[TASK on r2SCAN geometries] F-43m ZnSe with [Sb_Se] = 1.4×10²¹ cm⁻³ (6.25% of Se sites), neutral dopants in a periodic supercell, undoped r2SCAN lattice parameters, without SOC (remark: not checked against measurements; its carriers are neither clearly free nor bound): net magnetic moment per dopant = 0.51 Bohr magnetons, on-site magnetic moment of antimony = 0.16 Bohr magnetons, spin moment on the atoms adjacent to Sb = 0.05 Bohr magnetons
[TASK on r2SCAN geometries] Zn2SnO4 (P4122) with Mo on 3.12% of the Zn sites (7.7×10²⁰ cm⁻³), periodic array of neutral dopants, site beside 6 O, at the undoped r2SCAN lattice, no spin-orbit coupling (remark: not checked against measurements): net magnetic moment per dopant = 3.03 Bohr magnetons, on-site magnetic moment of molybdenum = 2.64 Bohr magnetons, spin moment on the atoms adjacent to Mo = -0.02 Bohr magnetons
[LAK on r2SCAN geometries] hexagonal SiC (4H, P6₃mc) containing 3.8×10²⁰ N atoms/cm³ in place of 0.781% of the Si atoms, periodic supercell, dopant charge state q = 0, k site next to 4 C, undoped r2SCAN cell parameters, site point group Cs, SOC not included (remark: not checked against measurements; another form is close in energy, and other methods may prefer it): net magnetic moment per dopant = 1 Bohr magnetons, on-site magnetic moment of nitrogen = 0.23 Bohr magnetons, spin moment on the atoms adjacent to N = 0.28 Bohr magnetons
[TASK on r2SCAN+rVV10 geometries] Br-doped 2H-WSe2 (P63/mmc) with 1% of Se sites substituted (3.2×10²⁰ cm⁻³), layered crystal in bulk form, neutral dopant superlattice, r2SCAN+rVV10 cell parameters of the undoped host, SOC excluded (remark: not checked against measurements; its carriers are neither clearly free nor bound): net magnetic moment per dopant = 0.56 Bohr magnetons, on-site magnetic moment of bromine = 0.01 Bohr magnetons, spin moment on the atoms adjacent to Br = 0.39 Bohr magnetons
[TASK on r2SCAN geometries] InAlP2 (P-4m2) with 3.12% of the P sites occupied by O (6.8×10²⁰ cm⁻³), long-range-ordered alloy, regularly spaced neutral dopants, constrained to the pristine r2SCAN cell, no SO coupling (remark: not checked against measurements): net magnetic moment per dopant = 1 Bohr magnetons, on-site magnetic moment of oxygen = 0.07 Bohr magnetons, spin moment on the atoms adjacent to O = 0.18 Bohr magnetons
[TASK on r2SCAN+rVV10 geometries] Fe-doped 2H-WSe2 (P63/mmc) with 4.17% of W sites substituted (6.7×10²⁰ cm⁻³), bulk layered crystal, neutral dopants (q = 0) in a periodic array, cell vectors fixed at the undoped r2SCAN+rVV10 lattice, site symmetry -6m2, no spin-orbit interaction (remark: not checked against measurements; another form is close in energy, and other methods may prefer it): net magnetic moment per dopant = 2 Bohr magnetons, on-site magnetic moment of iron = 3.47 Bohr magnetons, spin moment on the atoms adjacent to Fe = 0.44 Bohr magnetons
[LAK on r2SCAN+rVV10 geometries] 2H-phase WSe2 (P63/mmc) with 6.25% substitution of Cl for Se (dopant density 2.0×10²¹ cm⁻³), layered crystal in bulk form, neutral dopant superlattice, r2SCAN+rVV10 cell parameters of the undoped host, SOC excluded (remark: not checked against measurements): net magnetic moment per dopant = 0.94 Bohr magnetons, on-site magnetic moment of chlorine = 0.03 Bohr magnetons, spin moment on the atoms adjacent to Cl = 1.02 Bohr magnetons
[TASK on r2SCAN+rVV10 geometries] Br-substituted γ-InSe (R3m, 6.25% Br on the Se site, 1.1×10²¹ cm⁻³), bulk layered solid, neutral supercell doping, In-bonded site (3 neighbors) in the +z half of its layer, frozen undoped r2SCAN+rVV10 lattice, site point group 3m, scalar-relativistic (no SOC) (remark: not checked against measurements; another form is close in energy, and other methods may prefer it; its carriers are neither clearly free nor bound): net magnetic moment per dopant = 0.99 Bohr magnetons, on-site magnetic moment of bromine = 0.03 Bohr magnetons, spin moment on the atoms adjacent to Br = 0.14 Bohr magnetons